Q: What does HSE06 give for antisite B on the N sublattice (B_N) in boron nitride in F-43m (charge +1, spin 1/2, about Cs symmetry, nucleus: B with 3 B at 1.60 to 1.73 Å, part of the defect and with the most spin) (remark: the ground state is unsure; in a test radical the isotropic part was over 25% off the all-electron value)?
A: The isotropic ¹¹B hyperfine coupling constant is 2.44 MHz and the axial part b of the boron-11 hyperfine tensor (where A∥ = a + 2b) is 37.1 MHz.